Calculated properties

the reaction CH3OH* → CH3* + OH* on Ir(111) precovered with 2.5 Me-amd per nm², 1.61 nm² cell, Me-amd: N,N'-dimethylacetamidinate / r2SCAN+rVV10//rev-vdW-DF2 (remark: not checked against measurements) / reaction energy (each species adsorbed separately) -0.17 eV
cyclo[CH2CH2CH2CH2CH2CH2]* → cyclo[CH2CH2CH2CH2CH2CH]* + H* on Rh(100) / RPBE//rev-vdW-DF2 (remark: not checked against measurements) / reaction energy (each species adsorbed separately) 0.38 eV